Relaxed structures from a DFT study of these cases:
- an O vacancy with added H near the interface of Al2O3 on 4H-SiC(0001)
- an O vacancy near the interface of Al2O3 on 4H-SiC(0001)

They can include metastable forms and reference structures, such as a clean host or a free molecule. Learned potentials proposed many of the starting structures, and made any amorphous part.

A periodic cell (Al50C75H4O80Si75, charge -1, net moment 1 μB), relaxed in HSE06:
284
Lattice="11.0974 0 0 -0.4268 11.0892 0 0.2194 0.2714 24.2736" pbc="T T T"
C 8.182 0.775 0.123
C 10.339 3.054 0.196
C 7.331 3.732 0.197
C 4.293 4.424 0.172
C 6.491 6.641 0.221
C 0.447 8.19 0.194
C 8.687 8.893 0.243
C 5.588 9.609 0.177
C 0.061 0.064 0.294
C 5.187 1.505 0.313
C 1.298 5.208 0.327
C 3.439 7.503 0.282
C 2.6 10.463 0.266
C 2.227 2.317 0.363
C 9.469 5.963 0.407
Si 6.491 0.248 0.797
Si 8.62 2.503 0.774
Si 5.623 3.26 0.831
Si 4.748 6.177 0.762
Si 1.71 6.992 0.844
Si 6.901 8.387 0.781
Si 0.471 1.82 0.869
Si 7.743 5.436 0.888
Si 3.928 9.198 0.901
Si 0.887 9.881 0.874
Si 9.006 10.663 0.853
Si 3.502 1.058 0.975
Si 2.645 4.04 0.983
Si 10.715 4.72 1.015
Si 9.924 7.683 0.973
C 6.484 0.295 2.713
C 8.617 2.521 2.706
C 5.622 3.273 2.734
C 4.751 6.224 2.696
C 6.922 8.436 2.7
C 9.035 10.663 2.745
C 3.489 1.06 2.816
C 0.506 1.801 2.762
C 2.631 4.028 2.829
C 7.749 5.47 2.773
C 1.764 6.961 2.753
C 9.898 7.701 2.825
C 3.905 9.205 2.771
C 0.931 9.921 2.763
C 10.736 4.738 2.854
Si 6.909 2.032 3.345
Si 5.203 7.948 3.342
Si 1.771 0.559 3.398
Si 9.885 1.303 3.374
Si 3.931 2.796 3.411
Si 0.925 3.513 3.44
Si 9.016 4.237 3.409
Si 6.035 5.001 3.374
Si 3.062 5.763 3.4
Si 0.078 6.475 3.441
Si 8.178 7.204 3.389
Si 2.202 8.688 3.392
Si 10.315 9.438 3.396
Si 7.331 10.162 3.361
Si 4.36 10.913 3.396
C 6.904 2.05 5.25
C 5.202 7.961 5.247
C 1.779 0.572 5.281
C 9.89 1.316 5.271
C 3.926 2.803 5.287
C 0.933 3.526 5.315
C 9.031 4.264 5.294
C 6.043 5.017 5.272
C 3.066 5.763 5.292
C 0.083 6.485 5.318
C 8.184 7.223 5.278
C 2.21 8.7 5.281
C 10.319 9.449 5.276
C 7.332 10.176 5.256
C 4.349 10.923 5.274
Si 6.483 0.325 5.881
Si 3.495 1.075 5.886
Si 0.5 1.8 5.913
Si 8.603 2.544 5.899
Si 5.636 3.294 5.898
Si 2.644 4.035 5.915
Si 10.743 4.76 5.928
Si 7.754 5.505 5.907
Si 4.772 6.252 5.914
Si 1.788 6.986 5.936
Si 9.892 7.725 5.908
Si 6.904 8.455 5.892
Si 3.924 9.193 5.89
Si 0.928 9.933 5.898
Si 9.038 10.677 5.889
C 6.482 0.334 7.757
C 3.498 1.095 7.752
C 0.504 1.81 7.794
C 8.601 2.559 7.782
C 5.64 3.312 7.786
C 2.646 4.044 7.794
C 10.746 4.77 7.809
C 7.768 5.521 7.79
C 4.773 6.265 7.806
C 1.789 6.991 7.823
C 9.898 7.74 7.786
C 6.906 8.464 7.772
C 3.924 9.209 7.77
C 0.934 9.939 7.77
C 9.045 10.687 7.768
Si 8.186 0.826 8.382
Si 5.211 1.578 8.379
Si 2.218 2.319 8.406
Si 10.309 3.039 8.42
Si 7.342 3.814 8.437
Si 4.352 4.538 8.433
Si 1.36 5.26 8.444
Si 9.473 6.026 8.432
Si 6.488 6.745 8.436
Si 0.504 8.227 8.437
Si 8.607 8.965 8.409
Si 5.631 9.697 8.409
Si 2.646 10.459 8.367
Si -0.338 11.166 8.412
Si 3.497 7.507 8.464
C 2.645 10.514 10.206
C 8.192 0.832 10.254
C 5.216 1.603 10.256
C 2.218 2.341 10.3
C 10.29 3.034 10.302
C 4.349 4.54 10.334
C 1.355 5.251 10.34
C 9.492 6.059 10.309
C 6.495 6.746 10.319
C 0.514 8.24 10.34
C 8.604 8.982 10.284
C 5.647 9.7 10.293
C -0.326 11.159 10.306
C 7.348 3.844 10.355
C 3.488 7.533 10.37
Si 6.482 0.336 10.861
Si 3.512 1.121 10.855
Si 0.504 1.814 10.878
Si 8.569 2.539 10.883
Si 5.645 3.311 10.909
Si 2.644 4.043 10.942
Si 10.718 4.772 10.932
Si 4.783 6.287 10.947
Si 1.777 6.978 10.941
Si 1.011 9.96 10.902
Si 9.038 10.695 10.871
Si 7.817 5.591 11.008
Si 9.89 7.792 10.952
Si 6.903 8.469 10.957
Si 3.93 9.333 11.002
H 0.522 1.789 12.357
H 4.787 6.243 12.432
O 3.572 1.139 12.53
O 8.366 2.407 12.527
O 10.581 4.686 12.513
O 1.305 9.894 12.544
O 9.065 10.764 12.511
O 5.606 3.165 12.568
O 2.761 3.95 12.626
O 8.042 5.742 12.65
O 1.712 6.825 12.566
O 9.76 7.998 12.607
O 6.926 8.328 12.556
Al 3.07 10.348 13.109
Al 4.034 2.759 13.551
Al 8.075 7.46 13.561
Al 9.469 1.098 13.694
Al 9.312 4.259 13.653
Al 6.882 2.463 13.838
Al 10.056 9.478 13.763
Al 1.843 7.946 13.899
O 3.393 8.785 14.036
O 10.15 2.683 14.14
Al 2.454 5.042 14.097
O 10.434 11.16 14.385
O 7.868 0.994 14.545
O 5.253 1.971 14.621
O 7.713 3.867 14.57
O 8.618 8.937 14.633
O 0.378 8.671 14.726
O 3.892 4.201 14.765
O 2.677 10.881 14.8
O 1.828 1.935 14.872
O 2.581 6.614 14.866
Al 1.426 0.257 14.996
O 9.706 5.353 15.042
Al 0.439 2.863 15.149
O 1.062 4.509 15.072
O 7.556 6.858 15.227
Al 3.695 9.506 15.642
O 5.095 10.565 15.612
Al 7.885 5.186 15.768
Al 6.704 11.206 15.871
Al 0.019 5.528 16.109
Al 4.786 1.154 16.15
Al 8.1 8.392 16.247
Al 4.451 4.317 16.436
Al 2.792 7.064 16.556
Al 0.332 8.624 16.599
O 10.754 2.342 16.69
O 2.277 8.93 16.677
O 0.485 10.727 16.651
O 6.268 4.436 16.772
O 0.896 6.911 16.751
O 4.432 7.82 16.828
O 6.458 1.412 16.929
O 7.443 10.024 16.936
O 4.214 2.719 17.111
O 9.669 8.437 17.155
O 3.681 0.338 17.299
O 8.938 5.115 17.31
O 3.221 5.417 17.283
Al 11.21 0.945 17.676
Al 6.77 2.956 17.728
O 0.321 4.645 17.707
O 7.261 7.434 17.704
Al 9.979 3.563 17.855
Al 1.872 10.411 17.851
O 8.453 2.7 18.239
Al 5.571 7.737 18.161
Al 3.322 1.854 18.374
Al 1.91 5.013 18.441
Al 8.635 6.511 18.369
O 1.662 1.081 18.553
O 0.565 9.054 18.595
O 9.54 11.167 18.592
Al 7.119 10.274 18.707
O 5.532 9.436 18.856
Al 9.872 9.077 18.994
O 2.447 3.409 19.119
O 10.614 2.527 19.26
O 2.705 9.866 19.297
O 6.122 3.452 19.398
O 9.827 7.24 19.431
Al 9.083 1.443 19.463
O 5.357 6.43 19.513
O 7.343 0.76 19.604
O 4.586 1.128 19.577
O 8.153 9.231 19.641
Al 4.293 10.426 19.633
O 1.71 6.346 19.656
O 8.133 5.512 19.755
Al 1.757 8.364 19.833
Al 6.477 5.099 19.946
Al 1.103 2.656 20.003
Al 5.895 2.023 20.472
O 3.311 8.034 20.666
Al 9.452 6.265 20.918
O 10.19 9.668 20.945
Al 4.433 6.845 21.04
O 1.535 1.291 21.111
O 0.764 4.056 21.137
O 9.615 1.115 21.238
Al 1.538 5.725 21.38
Al 8.508 9.147 21.42
O 4.493 10.239 21.411
O 1.349 9.112 21.509
Al 10.736 11.308 21.51
O 3.453 5.421 21.599
O 4.462 2.531 21.658
O -0.036 6.811 21.708
O 8.305 7.354 21.735
O 7.224 2.314 21.795
O 6.48 5.118 21.785
O 5.73 7.826 21.848
O 9.3 4.645 21.98
Al 3.015 9.295 22.034
O 7.258 10.312 21.994
Al 3.025 1.418 22.121
Al 8.249 0.901 22.389
Al 7.698 3.93 22.5
Al 0.002 8.493 22.515
Al 5.729 9.546 22.482
Al 3.964 4.034 22.621
Al 6.894 6.749 22.567
Al 10.901 4.118 22.669
O 2.788 10.943 23.047
O 9.369 9.114 23.123
O 0.368 0.279 23.162
O 2.63 2.79 23.187
O 1.248 5.213 23.188
O 3.561 8.068 23.155
H 5.381 1.774 23.495
H 9.743 6.268 23.593

A periodic cell (Al50C75H4O80Si75, charge -2), relaxed in HSE06:
284
Lattice="11.0974 0 0 -0.4268 11.0892 0 0.2194 0.2714 24.2736" pbc="T T T"
C 8.18 0.778 0.123
C 10.338 3.059 0.197
C 7.33 3.737 0.197
C 4.293 4.429 0.173
C 6.49 6.646 0.22
C 0.445 8.195 0.193
C 8.683 8.898 0.247
C 5.586 9.614 0.179
C 0.059 0.068 0.295
C 5.186 1.511 0.316
C 1.297 5.215 0.327
C 3.439 7.51 0.289
C 2.599 10.469 0.268
C 2.225 2.322 0.364
C 9.468 5.969 0.408
Si 6.49 0.253 0.802
Si 8.618 2.508 0.777
Si 5.623 3.266 0.836
Si 4.747 6.184 0.768
Si 1.709 7 0.848
Si 6.899 8.393 0.787
Si 0.47 1.825 0.872
Si 7.742 5.442 0.891
Si 3.926 9.205 0.91
Si 0.886 9.887 0.877
Si 9.005 10.668 0.857
Si 3.501 1.065 0.979
Si 2.643 4.047 0.985
Si 10.714 4.726 1.017
Si 9.923 7.689 0.976
C 6.483 0.302 2.715
C 8.616 2.527 2.707
C 5.621 3.28 2.736
C 4.75 6.231 2.699
C 6.92 8.444 2.703
C 9.034 10.67 2.747
C 3.488 1.066 2.817
C 0.504 1.807 2.762
C 2.63 4.035 2.829
C 7.748 5.478 2.774
C 1.762 6.969 2.755
C 9.897 7.709 2.827
C 3.905 9.213 2.775
C 0.93 9.927 2.764
C 10.734 4.746 2.854
Si 1.771 0.566 3.404
Si 9.883 1.31 3.381
Si 6.908 2.038 3.352
Si 3.93 2.804 3.416
Si 0.924 3.52 3.443
Si 9.014 4.244 3.414
Si 6.034 5.008 3.381
Si 3.061 5.77 3.404
Si 0.077 6.483 3.445
Si 8.176 7.212 3.396
Si 5.202 7.957 3.351
Si 2.202 8.696 3.4
Si 10.314 9.446 3.403
Si 7.33 10.169 3.371
Si 4.36 10.921 3.405
C 1.779 0.58 5.282
C 9.888 1.324 5.274
C 6.903 2.058 5.252
C 3.925 2.812 5.288
C 0.932 3.534 5.315
C 9.029 4.272 5.295
C 6.042 5.026 5.274
C 3.065 5.772 5.293
C 0.081 6.495 5.319
C 8.182 7.234 5.282
C 5.202 7.972 5.251
C 2.21 8.71 5.285
C 10.318 9.459 5.28
C 7.331 10.186 5.261
C 4.35 10.933 5.278
Si 6.483 0.335 5.9
Si 3.496 1.083 5.896
Si 0.498 1.807 5.919
Si 8.6 2.551 5.91
Si 5.635 3.301 5.907
Si 2.644 4.043 5.919
Si 10.741 4.769 5.931
Si 7.752 5.514 5.914
Si 4.772 6.262 5.92
Si 1.788 6.995 5.942
Si 9.89 7.735 5.917
Si 6.902 8.468 5.907
Si 3.927 9.205 5.906
Si 0.927 9.942 5.907
Si 9.035 10.687 5.904
C 6.482 0.347 7.766
C 3.5 1.104 7.754
C 0.504 1.817 7.793
C 8.598 2.567 7.786
C 5.639 3.321 7.786
C 2.645 4.053 7.793
C 10.745 4.78 7.806
C 7.766 5.533 7.792
C 4.773 6.276 7.805
C 1.789 7.001 7.823
C 9.897 7.75 7.79
C 6.903 8.48 7.781
C 3.929 9.224 7.78
C 0.933 9.948 7.774
C 9.042 10.698 7.778
Si 8.174 0.834 8.423
Si 5.216 1.583 8.41
Si 2.22 2.326 8.409
Si 10.307 3.046 8.419
Si 7.339 3.822 8.441
Si 4.353 4.547 8.434
Si 1.358 5.269 8.445
Si 9.471 6.034 8.437
Si 6.487 6.761 8.443
Si 0.504 8.237 8.442
Si 8.604 8.977 8.421
Si 2.648 10.471 8.377
Si -0.34 11.174 8.423
Si 3.499 7.522 8.468
Si 5.637 9.726 8.456
C 2.647 10.526 10.213
C 8.188 0.844 10.278
C 5.211 1.616 10.261
C 2.214 2.351 10.296
C 10.296 3.047 10.291
C 4.346 4.557 10.329
C 1.352 5.26 10.338
C 9.49 6.064 10.311
C 6.493 6.76 10.322
C 0.515 8.247 10.342
C 8.605 8.991 10.293
C 5.659 9.739 10.323
C -0.32 11.164 10.316
C 7.346 3.852 10.352
C 3.486 7.546 10.368
Si 3.522 1.141 10.854
Si 0.504 1.825 10.874
Si 8.578 2.543 10.872
Si 5.635 3.311 10.899
Si 2.644 4.052 10.933
Si 10.715 4.776 10.935
Si 4.781 6.299 10.944
Si 1.781 6.985 10.934
Si 9.887 7.799 10.949
Si 1.022 9.964 10.912
Si 9.029 10.714 10.873
Si 7.808 5.595 11.007
Si 6.892 8.494 10.968
Si 3.952 9.352 10.997
Si 6.474 0.378 11.161
H 0.522 1.805 12.353
H 4.778 6.255 12.429
O 3.535 1.163 12.535
O 8.44 2.491 12.533
O 10.571 4.668 12.516
O 9.096 10.752 12.52
O 5.594 3.211 12.563
O 2.757 3.958 12.617
O 8.026 5.739 12.647
O 1.717 6.817 12.56
O 9.768 7.985 12.607
O 6.933 8.317 12.565
O 1.331 9.866 12.557
Al 3.124 10.362 13.101
Al 4.053 2.77 13.53
Al 9.291 4.154 13.623
Al 8.08 7.435 13.551
Al 9.5 1.067 13.711
Al 6.872 2.369 13.751
Al 10.06 9.462 13.752
Al 1.853 7.967 13.868
O 3.415 8.779 14.029
Al 2.454 5.052 14.075
O 10.191 2.637 14.157
O 10.459 11.129 14.397
O 7.909 0.975 14.559
O 5.244 1.954 14.61
O 7.691 3.8 14.558
O 8.628 8.917 14.633
O 0.385 8.657 14.722
O 3.888 4.205 14.753
O 2.705 10.871 14.807
O 1.842 1.911 14.948
O 2.574 6.621 14.853
Al 1.447 0.232 14.997
O 9.7 5.265 15.035
O 1.079 4.498 15.069
Al 0.459 2.852 15.174
O 7.581 6.829 15.23
Al 3.712 9.478 15.636
O 5.103 10.543 15.623
Al 7.894 5.136 15.73
Al 6.709 11.198 15.863
Al 4.772 1.132 16.128
Al 0.015 5.507 16.084
Al 8.105 8.375 16.239
Al 4.448 4.3 16.419
Al 2.786 7.05 16.541
Al 0.334 8.609 16.584
O 10.751 2.329 16.707
O 0.886 6.893 16.742
O 2.281 8.912 16.678
O 0.493 10.699 16.655
O 6.258 4.424 16.769
O 4.433 7.807 16.818
O 6.445 1.393 16.928
O 7.447 10.012 16.935
O 4.205 2.706 17.103
O 9.673 8.432 17.153
O 3.682 0.324 17.311
O 8.921 5.093 17.308
O 3.218 5.408 17.275
Al 11.213 0.919 17.661
Al 6.761 2.942 17.709
O 0.312 4.634 17.696
O 7.26 7.429 17.705
Al 1.877 10.388 17.85
Al 9.967 3.553 17.852
O 8.443 2.682 18.233
Al 5.57 7.728 18.15
Al 3.314 1.844 18.364
Al 1.901 5.005 18.425
Al 8.624 6.488 18.359
O 1.653 1.072 18.556
O 0.564 9.039 18.604
O 9.543 11.163 18.595
Al 7.117 10.266 18.699
O 5.529 9.426 18.854
Al 9.868 9.058 18.982
O 2.438 3.404 19.112
O 10.594 2.542 19.281
O 2.708 9.846 19.299
O 6.118 3.442 19.392
O 9.816 7.225 19.422
Al 9.081 1.437 19.46
O 5.353 6.423 19.508
O 7.338 0.748 19.608
O 4.576 1.124 19.584
O 1.706 6.335 19.65
O 8.153 9.229 19.641
Al 4.292 10.424 19.625
O 8.126 5.502 19.758
Al 1.75 8.354 19.838
Al 6.471 5.087 19.94
Al 1.095 2.651 19.998
Al 5.896 2.015 20.467
O 3.292 8.014 20.685
Al 9.449 6.261 20.913
Al 4.433 6.837 21.034
O 10.188 9.656 20.953
O 1.531 1.29 21.113
O 0.768 4.053 21.143
O 9.609 1.099 21.238
Al 1.541 5.721 21.375
Al 8.503 9.145 21.42
O 4.49 10.228 21.404
O 1.346 9.123 21.513
Al 10.735 11.301 21.51
O 3.454 5.415 21.598
O 4.463 2.53 21.66
O -0.036 6.814 21.699
O 8.303 7.351 21.734
O 7.224 2.311 21.794
O 6.477 5.113 21.783
O 5.728 7.819 21.843
O 9.3 4.645 21.981
Al 3.011 9.295 22.035
O 7.25 10.306 21.996
Al 3.023 1.42 22.119
Al 8.245 0.895 22.39
Al 7.697 3.928 22.499
Al -0.005 8.498 22.511
Al 5.72 9.538 22.486
Al 3.967 4.032 22.624
Al 6.891 6.745 22.567
Al 10.902 4.121 22.671
O 2.79 10.948 23.048
O 9.361 9.113 23.126
O 0.364 0.279 23.163
O 2.629 2.792 23.187
O 1.246 5.221 23.188
O 3.572 8.083 23.163
H 5.381 1.779 23.497
H 9.742 6.274 23.594
